Calculated properties

- Sc3SbTe2 [C2/c]: r2SCAN net magnetic moment μ 0.00 μ_B/atom
- Gd2Mo4O15 [P-1]: r²SCAN+U (remark: the magnetic order is undecided) net magnetic moment μ 0.00 μ_B/atom
- NbFeSb [F-43m]: r2SCAN net magnetic moment μ 0.00 μ_B/atom
- monoclinic Cs<sub>4</sub>V<sub>2</sub>O<sub>7</sub> [C2/m]: r²SCAN+U net magnetic moment μ 0.00 μ_B/atom
- monoclinic Sr<sub>5</sub>Al<sub>6</sub> [C2/m]: r2SCAN (remark: the magnetic order is undecided) net magnetic moment μ 0.07 μ_B/atom
- monoclinic Lu<sub>2</sub>MnTiO<sub>6</sub> [P2<sub>1</sub>/c]: r²SCAN+U net magnetic moment μ 0.00 μ_B/atom
- rhombohedral Sb<sub>2</sub>TeS<sub>2</sub> [R-3m]: HSE06+D3 net magnetic moment μ 0.00 μ_B/atom
- ScCo3C [Pm-3m]: r2SCAN net magnetic moment μ 0.64 μ_B/atom
- B1 ZrC: r²SCAN+rVV10 net magnetic moment μ 0.00 μ_B/atom
- α-BaCr<sub>2</sub>O<sub>7</sub>: r²SCAN+U net magnetic moment μ 0.00 μ_B/atom
- KAlTe2 [I4/mcm]: B3LYP net magnetic moment μ 0.00 μ_B/atom
- tetragonal HgBeS<sub>2</sub> [I-42d]: r²SCAN+rVV10 net magnetic moment μ 0.00 μ_B/atom
- rhombohedral Sc<sub>2</sub>SnTe [R-3m]: r2SCAN net magnetic moment μ 0.00 μ_B/atom
- rhombohedral Zr<sub>2</sub>Sb<sub>3</sub> [R-3]: r2SCAN net magnetic moment μ 0.00 μ_B/atom
- SrBiSe2F [Pmn21]: r²SCAN+rVV10 net magnetic moment μ 0.00 μ_B/atom
- tetragonal WAl [P4/nmm]: r2SCAN net magnetic moment μ 0.00 μ_B/atom